Within PBEsol, Hf2AuAg in Pmma, No. 51 is found to have a volume per atom of 19 Å³ per atom. Y2AuPt3 in P4mm was studied in vdW-DF-cx, where its volume per atom equals 19 Å³ per atom.